crystal & space group & theory & average volume per atom [Å³/atom] \\
\hline
Ga₆Al₂PAs₇ & Cm & GFN1-xTB (tight binding) & 23.2 \\